We ran r²SCAN on the scandium zinc phosphide Sc6ZnP2 [P-62m, hexagonal] and found that its zz component of the Zn electric-field-gradient tensor in its principal axis system is -1.00 ×10²¹ V/m², its asymmetry parameter η of the Zn EFG tensor is 0.00, its absolute value of eQV_zz/h at the zinc nucleus is 2.95 MHz, its highest NQR transition frequency for Zn is 0.884 MHz, its zz component of the P electric-field-gradient tensor in its principal axis system is 0.88 ×10²¹ V/m² and its asymmetry parameter η of the P EFG tensor is 0.00.
We ran r²SCAN on the tin oxide SnO2 [Pbcn, orthorhombic] and found that its slope of E_g versus pressure is 62.9 meV/GPa, its calculated band gap volume deformation potential is -12.2 eV, its calculated volume deformation potential of the minimum direct band gap is -12.3 eV and its modulus of hydrostatic compression is 194 GPa. In experiments on SnO2 (rutile, P42/mnm), the bulk modulus is 211.73 GPa (298 K, isothermal, Hill average from single-crystal constants, ultrasonic pulse).
When the cesium palladium protactinium selenide CsPdPaSe3 [P21/m, monoclinic] is calculated with r2SCAN+rVV10, the Pa spin moment magnitude (with SOC) is 0.11 Bohr magnetons and the net spin moment with SOC is 0.10 μB per formula unit.
We ran r2SCAN+rVV10 on the thallium strontium uranium selenide Tl2Sr2USe6 [C2/m, monoclinic] and found that its heat of formation is -1.37 eV/atom.
When intermetallic TiTa2Mo6 [P-31m, trigonal] is calculated with r²SCAN, the unscreened Drude ħω_p is 6.65 eV, the minimum unscreened ħω_p over polarizations is 6.37 eV, the lowest plasmon frequency is 10.87 eV, the −ε′/ε″ (633 nm) is 0.14, the α_s (opaque sample) is 33 % and the daylight transmittance of a 10 nm film is 17 %.
We ran r²SCAN on Sc7Au2Se2 [Imm2] and found that its Sc 3d partial density of states at the Fermi level per eV per Sc atom is 0.91, its Au 5d partial density of states at the Fermi level per eV per Au atom is 0.091 and its Se 4p partial density of states at the Fermi level per eV per Se atom is 0.034.
We ran r²SCAN on the cobalt tin arsenide CoSnAs [P21/c, monoclinic] and found that its Co 3d orbital occupancy per atom is 8.0, its centre of gravity of the occupied Co 3d states with respect to the Fermi energy is -1.63 eV, its Sn 5s orbital occupancy per atom is 1.6, its centre of gravity of the occupied Sn 5s states with respect to the Fermi energy is -6.73 eV, its Sn 5p orbital occupancy per atom is 2.4 and its centre of gravity of the occupied Sn 5p states with respect to the Fermi energy is -3.16 eV.
When the lanthanum aluminum silicide La4Al3Si [Pmm2, orthorhombic] is calculated with r²SCAN, the Si 3p orbital occupancy per atom is 3.0 and the centre of gravity of the occupied Si 3p states with respect to the Fermi energy is -2.12 eV.